DFT results

## 4H-silicon carbide, Si-site Tc, ground-state structure at each charge state q
DFT-r2SCAN results
remark: not checked against measurements
relaxation volume at charge +1, Fermi level at the top of the valence band: 5.5 Å^3
relaxation volume in charge state +1 with the Fermi level at the conduction band minimum: 5.8 Å^3
gradient of formation energy against tensile biaxial strain, (001) plane, charge +1, p-type limit (E_F at VBM): -195 meV/%
slope of defect formation energy vs. tensile strain, uniaxial stress along [100], charge +1, Fermi level at the valence band edge: -78 meV/%

## carbon (C) (No. 227), complex formed by a H interstitial defect and substitutional B, ground-state structure at each charge state q
DFT-r2SCAN results
remark: the pair may not be bound
relaxation volume at charge -2, Fermi level at the top of the valence band: 7.4 Å^3
relaxation volume in charge state -2 with the Fermi level at the conduction band minimum: 5.8 Å^3
lowest (most negative or least positive) strain derivative of the formation energy among defect orientations, (001) biaxial tension, charge state -2, Fermi level at the valence band maximum: -388 meV/%
maximum dE_f/dε over defect orientations for biaxial tensile strain in the (001) plane, q = -2, E_F at the VBM: -344 meV/%
lowest slope of formation energy vs. tensile strain among defect orientations, uniaxial stress along [110], charge -2, Fermi level at the valence band maximum: -325 meV/%
upper limit over orientations of the formation energy vs. tensile strain slope, uniaxial stress along [110], charge -2, Fermi energy at the valence band edge: -54 meV/%

## fluorite-type nickel disilicide, Ni-site Pt
DFT-PBEsol results
remark: not checked against measurements
defect relaxation volume: 9.0 Å^3
dE_f/dε for biaxial strain in the (001) plane, tension positive: -52 meV/%
∂E_form/∂ε for [100] uniaxial loading with free lateral relaxation, tensile strain positive: -15 meV/%

## ferroelectric orthorhombic hafnium oxide, complex formed by a vacancy on the O sublattice and Hf-site Al, ground-state structure at each charge state q
DFT-r2SCAN results
remark: not checked against measurements
relaxation volume at charge +1, Fermi level at the top of the valence band: -0.4 Å^3
relaxation volume in charge state +1 with the Fermi level at the conduction band minimum: 1.3 Å^3
gradient of formation energy against tensile biaxial strain, (001) plane, charge +1, p-type limit (E_F at VBM): 36 meV/%
slope of defect formation energy vs. tensile strain, uniaxial stress along [100], charge +1, Fermi level at the valence band edge: -12 meV/%

## C54-titanium disilicide, Ti-site Ir
RPBE results
remark: not checked against measurements
defect relaxation volume: -4.7 Å^3
dE_f/dε for biaxial strain in the (001) plane, tension positive: 61 meV/%
∂E_form/∂ε for [100] uniaxial loading with free lateral relaxation, tensile strain positive: 44 meV/%

## aluminum nitride (AlN), complex formed by a vacancy on the Al sublattice and Al-site Mg, ground-state structure at each charge state q
DFT-r2SCAN results
remark: the pair may not be bound; not checked against measurements
relaxation volume at charge -2, Fermi level at the top of the valence band: 9.1 Å^3
relaxation volume in charge state -2 with the Fermi level at the conduction band minimum: -4.4 Å^3
gradient of formation energy against tensile biaxial strain, (001) plane, charge -2, p-type limit (E_F at VBM): -454 meV/%
lowest slope of formation energy vs. tensile strain among defect orientations, uniaxial stress along [100], charge -2, Fermi level at the valence band maximum: -187 meV/%
upper limit over orientations of the formation energy vs. tensile strain slope, uniaxial stress along [100], charge -2, Fermi energy at the valence band edge: -150 meV/%

## silicon (Si), complex formed by an O interstitial defect and a C interstitial defect, ground-state structure at each charge state q
DFT-HSE06 results
V_rel (q = 0): 15.4 Å^3
minimum dE_f/dε over defect orientations for biaxial tensile strain in the (001) plane, charge state 0: -216 meV/%
max. slope of formation energy vs. (001) biaxial tensile strain across orientational variants of the defect, charge 0: 78 meV/%
strain derivative of the defect formation energy for uniaxial stress along [110] (tensile strain positive), charge state 0, minimum over defect orientations: -161 meV/%
highest slope of formation energy vs. tensile strain among defect orientations, uniaxial stress along [110], charge 0: 62 meV/%

## monoclinic zirconia (No. 14), complex formed by a vacancy on the O sublattice and Zr-site Si, ground-state structure at each charge state q
DFT-r2SCAN results
remark: not checked against measurements
V_rel (q = 0): 3.5 Å^3
dE_f/dε for biaxial strain in the (001) plane, tension positive, q = 0: 37 meV/%
∂E_form/∂ε for [100] uniaxial loading with free lateral relaxation, tensile strain positive, charge 0: 1 meV/%

## alpha-alumina, complex formed by a vacancy on the O sublattice and O-site F, ground-state configuration along the migration path
DFT-HSE06 results
remark: a rival form or path lies close; not checked against measurements
relaxation volume at charge +1, Fermi level at the top of the valence band: -0.1 Å^3
relaxation volume in charge state +1 with the Fermi level at the conduction band minimum: 8.1 Å^3

## beta-gallium oxide, Ar interstitial defect, ground-state configuration along the migration path
DFT-r2SCAN results
remark: not checked against measurements
V_rel (q = 0): 18.7 Å^3

## IGZO (InGaZnO₄) (No. 10), complex formed by a vacancy on the Zn sublattice and a vacancy on the Zn sublattice, cation-ordered structure, lowest-energy configuration for each charge state
DD-r2SCAN results
remark: the pair may not be bound; not checked against measurements
relaxation volume at charge -3, Fermi level at the top of the valence band: -1.5 Å^3
relaxation volume in charge state -3 with the Fermi level at the conduction band minimum: -12.6 Å^3

## rutile tin dioxide (No. 136), native O interstitial, ground-state structure at each charge state q
DFT-r2SCAN results
remark: not checked against measurements
relaxation volume at charge +2, Fermi level at the top of the valence band: 7.7 Å^3
relaxation volume in charge state +2 with the Fermi level at the conduction band minimum: 24.9 Å^3
gradient of formation energy against tensile biaxial strain, (001) plane, charge +2, p-type limit (E_F at VBM): -126 meV/%
lowest slope of formation energy vs. tensile strain among defect orientations, uniaxial stress along [100], charge +2, Fermi level at the valence band maximum: -46 meV/%
upper limit over orientations of the formation energy vs. tensile strain slope, uniaxial stress along [100], charge +2, Fermi energy at the valence band edge: -4 meV/%

## magnesium oxide (MgO), Mg-site Li, ground-state structure at each charge state q
DD-r2SCAN results
remark: not checked against measurements
V_rel (q = 0): 0.8 Å^3

## beta-Si3N4 (P63/m), B on Si's site next to interstitial H, in its lowest form at each charge
DFT-r2SCAN results
remark: not checked against measurements
V_rel (q = 0): -1.4 Å^3
dE_f/dε for biaxial strain in the (001) plane, tension positive, q = 0: -69 meV/%
strain derivative of the defect formation energy for uniaxial stress along [100] (tensile strain positive), charge state 0, minimum over defect orientations: -62 meV/%
highest slope of formation energy vs. tensile strain among defect orientations, uniaxial stress along [100], charge 0: 46 meV/%